First-principles data

r2SCAN meta-GGA gives a Te-on-Sb substitution in ordered Ga0.5Al0.5P0.75Sb0.25 [Amm2, orthorhombic] (1/4 substitution) a unit-cell parameter a of 3.964 Å, a cell parameter along the b axis of 8.060 Å, a lattice parameter c of 11.23 Å, an average of the 4 shortest interatomic distances from the doping site of 2.657 Å and a relative change in mean atomic volume of 0.104 %.